initially bare Ag(100), after adsorbing 18.1 Br per nm², 1.33 nm² cell
functional: r2SCAN+rVV10
remark: a rebuilt layer, which a real surface needn't reach; from a provisional projection
average ICOHP(Br–Ag) (added Br bound to 5 Ag, one or more of which sit over 0.6 Å above it): -0.65 eV
Br–Ag bond order ⟨ICOBI⟩ for added Br with 5-fold Ag coordination and at least one bonded Ag more than 0.6 Å above it: 0.11